Computed values

* MgCu3Br5 (space group Cm, #8): r2SCAN+rVV10 compression modulus 29 GPa
* B2 CoFe (space group Pm-3m, #221), double counting: fixed, kelvin: 600: PBEsol+DMFT at 600 K with a fixed double counting, paramagnetic energy gap from paramagnetic DMFT 0.0 eV, largest long-lived local moment of the paramagnet along a single axis from dynamical mean-field theory 2.4 μB, highest DMFT-calculated instantaneous local moment along the quantization axis 2.67 μB [measured: CoFe (phase not stated): band gap 0 eV (metallic, no gap)]